Task: estimate the an independent-particle absorption spectrum (r²SCAN, shifted to HSE06's gap) result for rhombohedral Rb₃BN₂ (R3̄c) (gap: HSE06, wavelength: 589, thickness: 500).
Answer: calculated height of the onset of absorption above the band gap 1.01 eV, spread of the onset of absorption between polarisations 0.06 eV, absorption coefficient at 589 nm 0.00 per μm, limiting solar efficiency of a film 500 nm thick 2.0 %, refractive index at 589 nm 1.90 and birefringence at 589 nm 0.136

Task: estimate the rev-vdW-DF2 result for MgZn2Cl6 (I212121).
Answer: formation energy -1.50 eV/atom

Q: What does r²SCAN+rVV10 give for rhombohedral lanthanum ruthenium iodide La₂Ru₂I (R3̄m)?
A: The formation energy is -0.69 eV/atom.

Task: estimate the r²SCAN+D4 result for PtI2 (P21/c).
Answer: calculated band gap 0.77 eV

Q: What does r²SCAN+rVV10, averaged at 300 K give for rhombohedral lithium holmium sulfide LiHoS₂ (R3̄m)?
A: The mean hole mass is 0.92 mₑ.

Q: What does r²SCAN, of the electrons alone, at long wavelengths give for Li2AgSb (F-43m)?
A: The birefringence is 0.000 and the refractive index is 3.905.

Task: estimate the PBE, for the best-conducting or the mean polarisation result for Sc3ReC4 (Immm) (wavelength: 633, thickness: 10).
Answer: energy of the lowest plasmon for the best-conducting or the mean polarisation 21.46 eV

Task: estimate the a switching path (energies and Berry phases in r²SCAN+D4) result for rhombohedral GaO(OH) (R3m).
Answer: ideal switching field 8.7 MV/cm

Q: What does r²SCAN give for orthorhombic technetium aluminum boride TcAl₃B₈ (Fmmm)?
A: The volume is 8.4 Å³/atom.

Task: estimate the r²SCAN+rVV10 result for triclinic barium zinc aluminum iodide BaZnAlI₇ (P1).
Answer: density 4.33 g/cm³ and energy above competing phases 44 meV/atom

Task: estimate the HSE06 result for SrTiN2 (P4/nmm).
Answer: net magnetic moment 0.00 μB/atom

Q: What does PBEsol give for trigonal BaSi₂B₂O₈ (P3̄c1)?
A: The net magnetic moment is 0.00 μB/atom.

Task: estimate the r²SCAN result for BaCuSi2O6 (Pmmm).
Answer: formation energy -2.12 eV/atom

Task: estimate the r²SCAN result for NaHoTi2O6 (Pmc21).
Answer: static dielectric constant 51.1

Q: What does r²SCAN give for orthorhombic scandium nickel boride ScNi₃B₂ (Imma)?
A: The net magnetic moment is 0.00 μB/atom.

Task: estimate the r²SCAN result for tetragonal magnesium cobalt boride MgCo₂B₂ (I4/mmm).
Answer: volume 9.6 Å³/atom